## KBaI2Br in Pmmm, at 1.5 GPa, started as P21/m
PET-OMat-S (machine-learned potential) results
enthalpy difference with respect to the Pmmm structure: -142.0 meV per atom